| Compound | Method | Remark | Result |
|---|---|---|---|
| one W atom adsorbed on two Ti monolayers grown pseudomorphically on Ta(110) | transition-state theory on RPBE with PBEsol's prefactor | not checked against measurements; the added element's arrangement is assumed; the prefactor is assumed, and may be tenfold off | adatom-surface atom exchange rate per path at 25 °C 0.0011 s⁻¹; adatom-surface atom exchange rate per path at 100 °C 1.5 s⁻¹; adatom-surface atom exchange rate per path at 250 °C 5500 s⁻¹; adatom-surface atom exchange rate per path at 400 °C 520000 s⁻¹ |
| a single Pt adatom on Ir(110) | transition-state theory on r2SCAN+rVV10 with PBEsol's prefactor | this method missed its lab check on barriers; the program warned about an electronic state; the slab's magnetism may be an artefact; the prefactor is assumed, and may be tenfold off | adatom-surface atom exchange rate per path at 25 °C 1.3e-08 s⁻¹; adatom-surface atom exchange rate per path at 100 °C 0.00014 s⁻¹; adatom-surface atom exchange rate per path at 250 °C 5.4 s⁻¹; adatom-surface atom exchange rate per path at 400 °C 1900 s⁻¹ |
| isolated W adatom on Pt(111) under 1.5% biaxial compressive strain | transition-state theory on PBEsol with r2SCAN+rVV10's prefactor | not checked against measurements; the prefactor is assumed, and may be tenfold off | adatom-surface atom exchange rate per path at 25 °C 3.5e-08 s⁻¹; adatom-surface atom exchange rate per path at 100 °C 0.00038 s⁻¹; adatom-surface atom exchange rate per path at 250 °C 15 s⁻¹; adatom-surface atom exchange rate per path at 400 °C 5500 s⁻¹ |
| isolated Co adatom on 2 ML of pseudomorphic Co on Rh(111) | transition-state theory on r2SCAN+rVV10 with PBEsol's prefactor | not checked against measurements; a lower route may have been missed; it's partly embedded in the top layer; the added element's arrangement is assumed; the prefactor is assumed, and may be tenfold off | adatom-surface atom exchange rate per path at 25 °C 1.7e+08 s⁻¹; adatom-surface atom exchange rate per path at 100 °C 1.4e+09 s⁻¹; adatom-surface atom exchange rate per path at 250 °C 1.6e+10 s⁻¹; adatom-surface atom exchange rate per path at 400 °C 6.2e+10 s⁻¹ |
| single Mo adatom on the Al(111) surface alloy with 25 at.% Si in the outermost layer | transition-state theory on r2SCAN+rVV10 | not checked against measurements; the adatom is metastable, as it's lower once it enters or rearranges the surface; the added element's arrangement is assumed; the prefactor is assumed, and may be tenfold off; only a scale, as the barrier is under 3 kT | adatom-surface atom exchange rate per path at 400 °C 5.5e+11 s⁻¹ |
| isolated Ti adatom on Au(111) under 1.5% biaxial compressive strain | transition-state theory on RPBE with r2SCAN+rVV10's prefactor | not checked against measurements; the adatom is metastable, as it's lower once it enters or rearranges the surface; the prefactor is assumed, and may be tenfold off; only a scale, as the barrier is under 3 kT | adatom-surface atom exchange rate per path at 250 °C 1.5e+11 s⁻¹; adatom-surface atom exchange rate per path at 400 °C 2.9e+11 s⁻¹ |
| single Si adatom on the Pd(100) surface | transition-state theory on RPBE with PBEsol's prefactor | the same calculation in r2SCAN+rVV10 missed its lab check on barriers; the program warned about an electronic state; the slab's magnetism may be an artefact; the prefactor is assumed, and may be tenfold off | adatom-surface atom exchange rate per path at 25 °C 1.2e+06 s⁻¹; adatom-surface atom exchange rate per path at 100 °C 2.8e+07 s⁻¹; adatom-surface atom exchange rate per path at 250 °C 1e+09 s⁻¹; adatom-surface atom exchange rate per path at 400 °C 7.7e+09 s⁻¹ |
| single W adatom on the Cu(100) surface alloy with 25 at.% Ru in the outermost layer | transition-state theory on r2SCAN+rVV10 | not checked against measurements; the adatom is metastable, as it's lower once it enters or rearranges the surface; the slab's magnetism may be an artefact; the added element's arrangement is assumed; the prefactor is assumed, and may be tenfold off | adatom-surface atom exchange rate per path at 25 °C 9.2e+06 s⁻¹; adatom-surface atom exchange rate per path at 100 °C 1.7e+08 s⁻¹; adatom-surface atom exchange rate per path at 250 °C 5.2e+09 s⁻¹; adatom-surface atom exchange rate per path at 400 °C 3.7e+10 s⁻¹ |